Computed values

When Pd₅AuSb in P4/mmm is calculated with WC (remark: doubtful: it includes the strain energy of another functional's geometry), the formation energy is -0.22 eV/atom.

We ran r2SCAN on Co2PtMn in Pmmm (remark: not the ground state; doubtful: it relaxed to a cell whose proportions differ from the given one's by over 8%) and found that its formation energy is -0.09 eV/atom.

When TlAlPAs in Pmm2 is calculated with PBEsol, the formation energy is -0.11 eV/atom.

When HgCd₂Te₃ in Imm2 is calculated with SG4, the formation energy is -0.26 eV/atom.

We ran TM on BiSb₃S₃Te₃ in Imm2 (remark: doubtful: it includes the strain energy of another functional's geometry) and found that its formation energy is -0.02 eV/atom.

When Pb₃Zn₂S₅ in I4/mmm is calculated with PBEsol, the formation energy is -0.47 eV/atom.

When Ca₃CoNb₂O₉ in P3̄m1 is calculated with PBEsol, the formation energy is -2.61 eV/atom.

When Zr3Bi2As in Cmcm is calculated with r2SCAN, the formation energy is -0.73 eV/atom.

We ran PBEsol on Mg2AlSi2 in Immm and found that its formation energy is -0.02 eV/atom.

We ran GAM on Pb3Hg5Se8 in P3m1 (remark: doubtful: it includes the strain energy of another functional's geometry) and found that its formation energy is -0.13 eV/atom.

We ran r2SCAN+D3(BJ) on Mo₂ReS₄Se₂ in Cm and found that its formation energy is -0.73 eV/atom.

We ran MACE-MPA-0 (machine-learned potential) on iron(III) selenide in R3̄ and found that its formation energy is -0.22 eV/atom.

When CdSnZn₂O₄ in P2/m is calculated with HSE06 (remark: doubtful: it includes the strain energy of another functional's geometry), the formation energy is -1.04 eV/atom.

When SnPtS₂Te₂ in Imm2 is calculated with mBEEF (remark: doubtful: it includes the strain energy of another functional's geometry), the formation energy is -0.30 eV/atom.

We ran r2SCAN on IrNi₂Ge₄ in R3̄m and found that its formation energy is -0.22 eV/atom.

When Ta4AlSn in I422 is calculated with r2SCAN+SOC, the formation energy is 0.01 eV/atom.

We ran SevenNet-0 (machine-learned potential) on Rb₂PdF₃Cl in Amm2 and found that its formation energy is -1.96 eV/atom.

We ran LDA on Cs₃TcO₄ in I4̄2m (remark: doubtful: it includes the strain energy of another functional's geometry) and found that its formation energy is -1.79 eV/atom.

When Zr₅Zn₂C₃ in R3̄m is calculated with r2SCAN+SOC (remark: doubtful: it includes the strain energy of another functional's geometry), the formation energy is -0.72 eV/atom.

We ran LAK on HfZr₄Zn in P4/mmm (remark: doubtful: it includes the strain energy of another functional's geometry) and found that its formation energy is -0.03 eV/atom.

We ran MACE-MPA-0 (machine-learned potential) on ordered Cs₀.₅K₁.₅S in Ibam and found that its formation energy is -1.04 eV/atom.

We ran PBEsol on NbV2Sn in Ama2 and found that its formation energy is -0.12 eV/atom.

We ran HSE06 on Cr₃Pt₇ in C2/m (remark: doubtful: it includes the strain energy of another functional's geometry) and found that its formation energy is -0.36 eV/atom.

We ran PET-OMat-S (machine-learned potential) on ordered Sn₀.₈Ge₀.₂Te in I4/mmm and found that its formation energy is -0.24 eV/atom.

We ran PET-OMat-S (machine-learned potential) on Fe₄CoNi₂ in Fmm2 and found that its formation energy is 0.00 eV/atom.

We ran r2SCAN on Ta₃V₄ in I4/mmm and found that its formation energy is 0.03 eV/atom.

We ran PBEsol on Nb₂TaIrO₈ in Imm2 and found that its formation energy is -2.28 eV/atom.

We ran MACE-MPA-0 (machine-learned potential) on AlGaMgO4 in R3m and found that its formation energy is -2.51 eV/atom.

We ran HSE06 on ScMnGa in P4/nmm (remark: doubtful: it includes the strain energy of another functional's geometry) and found that its formation energy is -0.25 eV/atom.

When PtNi3Si2 in P-6m2 is calculated with PBEsol, the formation energy is -0.52 eV/atom.

We ran MS-PBEl on K₄Au₄SnSi in C2 (remark: doubtful: it includes the strain energy of another functional's geometry) and found that its formation energy is -0.24 eV/atom.

We ran rVV10 on Rh₅Cu in P3̄m1 and found that its formation energy is 0.02 eV/atom.